Relaxed structures from a DFT study of CH3CH adsorbed on Si/Ti-terminated C54-TiSi2(131) (axes a < b < c)

They can include metastable forms and reference structures, such as a clean host or a free molecule. Learned potentials proposed many of the starting structures, and made any amorphous part.

A slab (C2H4Si48Ti24), relaxed in rev-vdW-DF2 with the first 36 atoms held:
78
Lattice="11.2998 0 0 -0.3276 9.7828 0 0 0 25" pbc="T T F"
Ti 2.534 0.134 6.02
Si -0.004 1.211 6
Si 8.731 2.317 6.04
Ti 6.192 3.394 6.02
Si 3.653 4.472 6
Si 1.088 5.578 6.04
Ti 9.849 6.655 6.02
Si 7.311 7.733 6
Si 4.746 8.839 6.04
Si 6.667 0.95 6.575
Si 4.103 2.057 6.615
Ti 1.564 3.134 6.596
Si 10.325 4.211 6.575
Si 7.76 5.317 6.615
Ti 5.221 6.395 6.596
Si 2.682 7.472 6.575
Si 0.117 8.578 6.615
Ti 8.879 9.656 6.596
Si 4.083 0.167 8.302
Si 1.518 1.274 8.342
Ti 10.279 2.351 8.322
Si 7.74 3.428 8.302
Si 5.175 4.535 8.342
Ti 2.636 5.612 8.322
Si 0.098 6.689 8.302
Si 8.832 7.796 8.342
Ti 6.294 8.873 8.322
Si 8.189 1.013 8.918
Ti 5.651 2.09 8.898
Si 3.112 3.168 8.878
Si 0.547 4.274 8.918
Ti 9.308 5.351 8.898
Si 6.769 6.428 8.878
Si 4.204 7.535 8.918
Ti 1.666 8.612 8.898
Si 10.427 9.69 8.878
Si 0.516 2.381 10.611
Si 4.168 5.652 10.627
Si 7.825 8.913 10.624
Si 5.601 0.246 10.665
Ti 3.038 1.322 10.658
Si 9.268 3.523 10.675
Ti 6.701 4.595 10.683
Si 1.617 6.78 10.678
Ti 10.355 7.853 10.684
Ti 9.719 1.043 11.248
Si 7.219 2.15 11.174
Ti 2.081 4.303 11.212
Si 10.887 5.417 11.177
Ti 5.736 7.556 11.231
Si 3.236 8.667 11.184
Si 0.949 0.002 11.293
Si 4.59 3.268 11.263
Si 8.26 6.527 11.282
Si 4.618 1.275 12.823
Ti 7.119 0.329 12.948
Ti 10.843 3.562 12.869
Si 8.329 4.541 12.923
Ti 3.163 6.797 12.881
Si 0.701 7.795 12.913
Si 2.007 2.467 12.972
Si 5.654 5.709 13.009
Si 9.328 8.96 12.965
Si 0.035 1.054 13.508
Si 8.904 2.16 13.493
Ti 6.214 3.171 13.453
Si 3.633 4.318 13.495
Si 1.123 5.382 13.537
Ti 9.873 6.514 13.451
Si 7.285 7.578 13.494
Si 4.743 8.642 13.527
Ti 2.225 9.77 13.454
C 7.48 1.73 14.646
H 7.346 0.676 15.007
H 6.636 3.694 15.371
C 7.081 2.701 15.735
H 7.925 3.072 16.337
H 6.319 2.272 16.404

A slab (C2H4Si48Ti24), relaxed in rev-vdW-DF2 with the first 36 atoms held:
78
Lattice="11.2998 0 0 -0.3276 9.7828 0 0 0 25" pbc="T T F"
Ti 2.534 0.134 6.02
Si -0.004 1.211 6
Si 8.731 2.317 6.04
Ti 6.192 3.394 6.02
Si 3.653 4.472 6
Si 1.088 5.578 6.04
Ti 9.849 6.655 6.02
Si 7.311 7.733 6
Si 4.746 8.839 6.04
Si 6.667 0.95 6.575
Si 4.103 2.057 6.615
Ti 1.564 3.134 6.596
Si 10.325 4.211 6.575
Si 7.76 5.317 6.615
Ti 5.221 6.395 6.596
Si 2.682 7.472 6.575
Si 0.117 8.578 6.615
Ti 8.879 9.656 6.596
Si 4.083 0.167 8.302
Si 1.518 1.274 8.342
Ti 10.279 2.351 8.322
Si 7.74 3.428 8.302
Si 5.175 4.535 8.342
Ti 2.636 5.612 8.322
Si 0.098 6.689 8.302
Si 8.832 7.796 8.342
Ti 6.294 8.873 8.322
Si 8.189 1.013 8.918
Ti 5.651 2.09 8.898
Si 3.112 3.168 8.878
Si 0.547 4.274 8.918
Ti 9.308 5.351 8.898
Si 6.769 6.428 8.878
Si 4.204 7.535 8.918
Ti 1.666 8.612 8.898
Si 10.427 9.69 8.878
Si 0.51 2.389 10.628
Si 4.174 5.654 10.623
Si 7.832 8.927 10.623
Si 5.594 0.253 10.67
Ti 3.042 1.322 10.677
Si 9.247 3.523 10.676
Ti 6.704 4.59 10.696
Si 1.619 6.779 10.68
Ti 10.356 7.853 10.688
Si 7.199 2.138 11.153
Ti 2.092 4.305 11.209
Si 10.881 5.407 11.174
Ti 5.747 7.569 11.21
Si 3.246 8.662 11.184
Si 0.652 9.754 11.211
Ti 9.725 1.066 11.265
Si 4.594 3.268 11.282
Si 8.26 6.536 11.271
Ti 7.134 0.281 12.884
Si 4.678 1.285 12.899
Si 1.998 2.446 12.937
Ti 10.788 3.528 12.901
Si 8.327 4.558 12.905
Ti 3.144 6.8 12.893
Si 0.683 7.822 12.929
Si 5.622 5.741 12.975
Si 9.3 8.995 12.973
Ti 6.189 3.27 13.421
Ti 9.865 6.53 13.44
Ti 2.234 9.774 13.433
Si 0.026 0.986 13.544
Si 3.625 4.318 13.492
Si 1.087 5.377 13.484
Si 7.284 7.572 13.476
Si 4.762 8.634 13.526
Si 8.666 2.158 13.579
C 10.265 2.15 14.733
H 10.748 3.177 14.864
H 9.636 0.688 16.22
C 10.071 1.696 16.183
H 11.034 1.676 16.721
H 9.393 2.378 16.724

A slab (C2H4Si48Ti24), relaxed in rev-vdW-DF2 with the first 36 atoms held:
78
Lattice="11.2998 0 0 -0.3276 9.7828 0 0 0 25" pbc="T T F"
Ti 2.534 0.134 6.02
Si -0.004 1.211 6
Si 8.731 2.317 6.04
Ti 6.192 3.394 6.02
Si 3.653 4.472 6
Si 1.088 5.578 6.04
Ti 9.849 6.655 6.02
Si 7.311 7.733 6
Si 4.746 8.839 6.04
Si 6.667 0.95 6.575
Si 4.103 2.057 6.615
Ti 1.564 3.134 6.596
Si 10.325 4.211 6.575
Si 7.76 5.317 6.615
Ti 5.221 6.395 6.596
Si 2.682 7.472 6.575
Si 0.117 8.578 6.615
Ti 8.879 9.656 6.596
Si 4.083 0.167 8.302
Si 1.518 1.274 8.342
Ti 10.279 2.351 8.322
Si 7.74 3.428 8.302
Si 5.175 4.535 8.342
Ti 2.636 5.612 8.322
Si 0.098 6.689 8.302
Si 8.832 7.796 8.342
Ti 6.294 8.873 8.322
Si 8.189 1.013 8.918
Ti 5.651 2.09 8.898
Si 3.112 3.168 8.878
Si 0.547 4.274 8.918
Ti 9.308 5.351 8.898
Si 6.769 6.428 8.878
Si 4.204 7.535 8.918
Ti 1.666 8.612 8.898
Si 10.427 9.69 8.878
Si 0.51 2.391 10.624
Si 4.173 5.641 10.611
Si 7.825 8.913 10.627
Si 5.601 0.258 10.678
Ti 3.04 1.331 10.685
Si 9.259 3.507 10.664
Ti 6.695 4.582 10.658
Si 1.625 6.784 10.676
Ti 10.358 7.856 10.684
Ti 9.722 1.034 11.23
Si 7.221 2.145 11.183
Ti 2.076 4.304 11.248
Si 10.877 5.411 11.174
Ti 5.738 7.564 11.212
Si 3.244 8.678 11.177
Si 0.945 0.005 11.282
Si 4.606 3.263 11.294
Si 8.247 6.529 11.262
Si 8.275 4.535 12.822
Ti 7.148 0.275 12.881
Si 4.686 1.273 12.913
Ti 10.776 3.59 12.948
Ti 3.2 6.822 12.869
Si 0.685 7.802 12.925
Si 2.013 2.438 12.966
Si 5.663 5.728 12.973
Si 9.31 8.971 13.01
Si -0.031 1.056 13.494
Si 8.729 2.119 13.527
Ti 6.21 3.247 13.454
Si 3.693 4.314 13.509
Si 1.26 5.421 13.495
Ti 9.87 6.432 13.451
Si 7.29 7.578 13.495
Si 4.78 8.642 13.537
Ti 2.23 9.774 13.451
C -0.165 4.99 14.646
H 11.005 3.934 15.005
H 10.283 6.949 15.375
C 10.732 5.957 15.737
H 0.276 6.331 16.339
H 9.973 5.523 16.405

A slab (C2H4Si48Ti24), relaxed in rev-vdW-DF2 with the first 36 atoms held:
78
Lattice="11.2998 0 0 -0.3276 9.7828 0 0 0 25" pbc="T T F"
Ti 2.534 0.134 6.02
Si -0.004 1.211 6
Si 8.731 2.317 6.04
Ti 6.192 3.394 6.02
Si 3.653 4.472 6
Si 1.088 5.578 6.04
Ti 9.849 6.655 6.02
Si 7.311 7.733 6
Si 4.746 8.839 6.04
Si 6.667 0.95 6.575
Si 4.103 2.057 6.615
Ti 1.564 3.134 6.596
Si 10.325 4.211 6.575
Si 7.76 5.317 6.615
Ti 5.221 6.395 6.596
Si 2.682 7.472 6.575
Si 0.117 8.578 6.615
Ti 8.879 9.656 6.596
Si 4.083 0.167 8.302
Si 1.518 1.274 8.342
Ti 10.279 2.351 8.322
Si 7.74 3.428 8.302
Si 5.175 4.535 8.342
Ti 2.636 5.612 8.322
Si 0.098 6.689 8.302
Si 8.832 7.796 8.342
Ti 6.294 8.873 8.322
Si 8.189 1.013 8.918
Ti 5.651 2.09 8.898
Si 3.112 3.168 8.878
Si 0.547 4.274 8.918
Ti 9.308 5.351 8.898
Si 6.769 6.428 8.878
Si 4.204 7.535 8.918
Ti 1.666 8.612 8.898
Si 10.427 9.69 8.878
Si 0.515 2.38 10.617
Si 4.176 5.652 10.623
Si 7.842 8.923 10.622
Si 5.605 0.264 10.695
Ti 3.058 1.325 10.666
Si 9.25 3.519 10.68
Ti 6.7 4.591 10.675
Si 1.619 6.78 10.677
Ti 10.367 7.835 10.654
Si 7.221 2.151 11.187
Ti 2.087 4.306 11.196
Si 10.885 5.4 11.175
Si 8.269 6.522 11.248
Ti 5.754 7.566 11.19
Si 3.26 8.664 11.182
Ti 9.74 1.043 11.292
Si 4.61 3.256 11.275
Si 0.635 9.771 11.29
Ti 7.158 0.282 12.898
Si 1.943 2.473 12.915
Ti 10.785 3.556 12.882
Si 8.325 4.563 12.908
Ti 3.155 6.808 12.893
Si 0.694 7.785 12.888
Si 4.692 1.284 12.951
Si 5.634 5.745 12.955
Si 9.347 8.937 12.959
Ti 6.188 3.28 13.447
Ti 9.87 6.511 13.436
Si 8.665 2.192 13.526
Si 3.599 4.288 13.469
Si 1.117 5.353 13.544
Si 7.267 7.572 13.454
Si 4.786 8.631 13.529
Ti 2.219 9.765 13.487
Si 11.225 1.156 13.665
C 0.909 0.174 14.922
H 3.037 0.836 15.243
H 0.069 9.108 15.38
C 1.993 0.804 15.751
H 1.845 1.873 15.978
H 2.182 0.247 16.68

A slab (C2H4Si48Ti24), relaxed in rev-vdW-DF2 with the first 36 atoms held:
78
Lattice="11.2998 0 0 -0.3276 9.7828 0 0 0 25" pbc="T T F"
Ti 2.534 0.134 6.02
Si -0.004 1.211 6
Si 8.731 2.317 6.04
Ti 6.192 3.394 6.02
Si 3.653 4.472 6
Si 1.088 5.578 6.04
Ti 9.849 6.655 6.02
Si 7.311 7.733 6
Si 4.746 8.839 6.04
Si 6.667 0.95 6.575
Si 4.103 2.057 6.615
Ti 1.564 3.134 6.596
Si 10.325 4.211 6.575
Si 7.76 5.317 6.615
Ti 5.221 6.395 6.596
Si 2.682 7.472 6.575
Si 0.117 8.578 6.615
Ti 8.879 9.656 6.596
Si 4.083 0.167 8.302
Si 1.518 1.274 8.342
Ti 10.279 2.351 8.322
Si 7.74 3.428 8.302
Si 5.175 4.535 8.342
Ti 2.636 5.612 8.322
Si 0.098 6.689 8.302
Si 8.832 7.796 8.342
Ti 6.294 8.873 8.322
Si 8.189 1.013 8.918
Ti 5.651 2.09 8.898
Si 3.112 3.168 8.878
Si 0.547 4.274 8.918
Ti 9.308 5.351 8.898
Si 6.769 6.428 8.878
Si 4.204 7.535 8.918
Ti 1.666 8.612 8.898
Si 10.427 9.69 8.878
Si 0.518 2.392 10.627
Ti 6.713 4.573 10.644
Si 4.184 5.662 10.622
Si 7.829 8.902 10.613
Si 5.589 0.261 10.681
Ti 3.043 1.331 10.682
Si 9.263 3.513 10.67
Si 1.616 6.784 10.694
Ti 10.369 7.847 10.667
Ti 9.729 1.041 11.197
Si 7.224 2.139 11.179
Ti 2.098 4.306 11.195
Si 10.897 5.401 11.183
Si 3.235 8.671 11.186
Si 4.616 3.264 11.256
Si 8.27 6.516 11.303
Ti 5.752 7.571 11.279
Si 0.624 9.777 11.275
Si 8.339 4.514 12.843
Ti 7.13 0.288 12.878
Si 4.673 1.306 12.92
Ti 10.793 3.542 12.896
Si 5.695 5.682 12.935
Ti 3.169 6.804 12.905
Si 0.7 7.805 12.943
Si 9.255 8.988 12.92
Si 1.978 2.487 12.965
Ti 2.531 0.017 13.449
Si 11.246 1.027 13.464
Si 8.762 2.083 13.542
Ti 6.221 3.262 13.454
Si 3.619 4.311 13.461
Si 1.115 5.371 13.522
Ti 9.838 6.503 13.505
Si 4.69 8.707 13.527
Si 7.238 7.656 13.685
C 8.268 6.773 14.998
H 7.064 5.025 15.484
H 8.815 7.584 15.541
C 7.711 5.766 15.992
H 8.516 5.201 16.489
H 7.098 6.243 16.777
